Computed values

Q: What does r2SCAN give for NiPdSi2 (P21/m, no. 11)?
A: The shear modulus is 74 GPa and the Young's modulus is 193 GPa.

Task: estimate the r2SCAN result for TmZrGa4 (C2/m, no. 12).
Answer: shear modulus 66 GPa and Young's modulus 164 GPa

Q: What does r2SCAN give for L12 CrPt3?
A: The shear modulus is 91 GPa and the Young's modulus is 242 GPa.

Q: What does r²SCAN+U+rVV10 give for Rb2Cu3O4 (C2/m, no. 12)?
A: The shear modulus is 22 GPa and the Young's modulus is 58 GPa.